Q: What does an independent-particle absorption spectrum (r2SCAN, shifted to G0W0's gap) give for alpha-Dy2S3 (gap: G0W0, wavelength: 589, thickness: 500) (remark: 4f levels left out)?
A: The calculated height of the onset of absorption above the band gap is 0.55 eV, the refractive index at 589 nm is 2.73 and the birefringence at 589 nm is 0.054.

Q: What does G₀W₀@r2SCAN (with r2SCAN's spin-orbit coupling added) give for cubic Mg2Ge?
A: The calculated least direct gap by G0W0 with spin-orbit coupling is 1.86 eV and the calculated excess of the least direct gap over the band gap by G0W0 with spin-orbit coupling is 1.17 eV.